[GGA-PBEsol] δ-MoN (space group P63mc), neutral N vacancy (site 2 of 2), 32-atom cell: density of states within about 0.4 eV of the Fermi energy = 0.428 states/eV per atom
[LDA] PtMo, (001) thin film, ~10 Å thick ({10-10} of the parent hexagonal lattice), outermost Pt replaced by Ge: density of states within about 0.2 eV of the Fermi energy = 0.698 states/eV per atom
[GGA-PBEsol] GeSi2N4 (space group P21/m), In-on-Ge substitution, 1 of 4 replaced (remark: doubtful: the moment doesn't fit the electron count, so bands are partly filled on this k-mesh): net magnetic moment of the simulation cell (spin only) = 0.689 μ_B, max. atomic spin moment m_s = 0.136 μ_B
[PET-OMat-S (machine-learned potential)] AlGa2N2As (space group P3m1): ΔE_f = -0.42 eV/atom